Computed values

According to PBEsol, ScBiS₂ (C2/c) has a formation energy from the elements of -1.3 eV per atom.
At the PBEsol+D3(BJ) level, Al₄P₃Bi (I4̄2m) shows a me* of 0.23 m_0.
At the r2SCAN level, La₂CoAg (R3m) shows an energy relative to the P21/m phase of 90.58 meV/atom.
At the HSE06 level, MgLa2SiO6 (R-3) (-3.6% biaxial strain in the (0001) plane) shows a perpendicular strain ε⊥ along the (0001) normal of 2.207 %.
At the r2SCAN+D4 level, Cd₄HgSe₂Te₃ (R3m) (remark: doubtful: it includes the strain energy of another functional's geometry) shows a formation energy from the elements of -0.5 eV per atom.
At the MACE-MPA-0 (machine-learned potential) level, Zn2HgS2Te (Imm2) shows an atomic volume of 25 Å3/atom.
At the r2SCAN+D3(BJ) level, Hf₂TiTe₆ (C2/m) (+2% biaxial strain in the (100) plane, other dimensions held) shows a mean NN distance of 2.834 angstrom, a distance from titanium to the closest atom in its first coordination shell of 2.801 angstrom and a distance from Ti to its farthest first-shell neighbor of 2.813 angstrom.
At the PBEsol level, PtPd₃P (C2/m) shows an atomic volume of 15 Å3/atom.
According to LDA, Sr3HgSb2O9 (P-3m1) (remark: doubtful: it includes the strain energy of another functional's geometry) has a formation energy from the elements of -2.3 eV per atom.
At the r2SCAN level, NaRuO₃ (P2₁/m) shows a mean density of states in a window of roughly ±0.2 eV centred on EF of 0.293 states/eV per atom and a largest single-site spin moment (m_max) of 0.625 μ_B.
At the Stillinger-Weber (force field) level, Cd8SeTe7 (Pmm2) shows an atomic volume of 33 Å3/atom.
At the SevenNet-0 (machine-learned potential) level, LiOsP₂O₆ (R3m) shows a formation energy from the elements of -1.4 eV per atom.
At the MN12-SX level, KTlAu₂I₄ (I222) (-3.6% biaxial strain in the (010) plane, other dimensions held) shows a calculated direct gap Eg,dir of 3.359 eV.
According to PBEsol, Sr₂ZnPBi (Cmc2₁) (at 4 GPa) has an atomic volume of 26 Å3/atom.
According to r2SCAN, Y3Ge7 (Cmmm) has an atomic volume of 21 Å3/atom.
According to DD-PBE0, HfZr2GeO8 (Cmmm) has a calculated VBM–CBM gap of 4.3 eV.
At the EAM (force field) level, Fe₃Co₃Ni₄ (P3m1) shows a shear modulus (VRH average) of 52.79 GPa, a modulus of elasticity (Hill average) of 141.6 GPa, an elastic tensor component C11 of 236.6 GPa, an elastic tensor component C12 of 148.2 GPa, an elastic tensor component C13 of 75.31 GPa and an elastic tensor component C33 of 269.5 GPa.
At the MACE-MPA-0 (machine-learned potential) level, Mn₃Pt₄Ni (Cmmm) (+2.4% uniaxial strain along [100]) shows a strain energy of 2.500 meV/atom and a stress along the uniaxial loading direction (positive for tension) of 2.232 GPa.
According to HSE06, Bi₂AlS₄I (C2/m) has a calculated direct gap Eg,dir of 2.307 eV.
At the r2SCAN+D3(BJ)-ATM+SOC level, Li3MgIr4Zn4 (Cm) shows a mean density of states in a window of roughly ±0.4 eV centred on EF of 0.547 states/eV per atom.
At the PET-OMat-S (machine-learned potential) level, CoAg₆Al (P4/mmm) (remark: not the ground state) shows a formation energy from the elements of 0.1 eV per atom.
According to PBEsol, Ba₂CaRuSe₆ (I4/m) has a mean density of states in a window of roughly ±0.2 eV centred on EF of 0.750 states/eV per atom, a near-EF spin polarization of -12.41 % and a largest single-site spin moment (m_max) of 0.172 μ_B.
According to rVV10, C₂₀H₁₆Br₂ (P1̄) (at 1.5 GPa) has a me* of 1.36 m_0.
According to HSE06, Mg₃HgSe₄ (Pmm2) has a calculated direct gap Eg,dir of 2.283 eV.